With r2SCAN, we obtain for Sr₄CaAl₉ (R3̄m) a mean interband ε″ (800–2500 nm) of 33. Calculations on HgCd3S4 (Pmn21) with r2SCAN+rVV10 yield an electron effective mass m_e* along the c direction of 0.13 m_0, a m_e* along a of 0.14 m_0 and an electron effective mass along the b axis of 0.14 m_0. Calculations on SrNbO3 (P4/mbm) with r2SCAN yield a free-carrier plasma frequency of 4.67 eV, a root-mean-square Fermi velocity of 6.50 ×10⁵ m/s, a resistivity–mean free path product (ρλ) of 14.9 ×10⁻¹⁶ Ω m², a smallest intraband plasma frequency of 4.57 eV, a largest intraband plasma frequency of 4.87 eV and a ρ × λ (best axis) of 13.9 ×10⁻¹⁶ Ω m². With r2SCAN+rVV10, we obtain for CH5SeSBr3 (P1) an energy separation ΔE to the next valence band of 0.13 eV. Calculations on MoRu₆Ga₅ (Immm) with r2SCAN yield an unscreened Drude plasma energy of 3.66 eV, a smallest principal value of unscreened ħω_p of 2.74 eV, a lowest volume plasmon energy E_p of 21.76 eV, a solar absorptance at zero transmittance of 45 %, a visible transmittance T_vis at a film thickness of 10 nm of 18 % and a spectral width of the hyperbolic regime of 0.00 eV. With r2SCAN+SOC, we obtain for Nb₂Mn₃Ir (C2/m) a Nb orbital magnetic moment (spin quantization axis along [110]) of -0.003 μ_B and a Nb orbital moment for magnetization along [−0.49 1 −0.48] of 0.000 μ_B. Calculations on AuNb₂Te₄ (C2/m) with r2SCAN+rVV10 yield a number of 5p electrons per tellurium atom in filled states of 4.2 and a centroid of the occupied Te 5p PDOS (E_F = 0) of -3.41 eV. Calculations on Ba₂RhAuN (P4/mmm) with r2SCAN+rVV10 yield a number of 2p electrons per nitrogen atom in filled states of 4.2 and a centroid of the occupied N 2p PDOS (E_F = 0) of -4.00 eV. Calculations on La₂CoN₂ (I4/mmm) with r2SCAN yield a number of 2p electrons per nitrogen atom in filled states of 4.0 and a centroid of the occupied N 2p PDOS (E_F = 0) of -3.57 eV. With r2SCAN+rVV10, we obtain for C₄H₁₂Br₄Se₂Te (P2₁/c) a heat of formation of -0.22 eV per atom. Calculations on Na₂CePuS₄ (P2/m) with HSE06 yield a computed bandgap of 2.70 eV. Calculations on Sr2Mg12Sn7 (P-3) with r2SCAN yield a density of states at the Fermi level with spin-orbit coupling of 0.13 per eV per atom.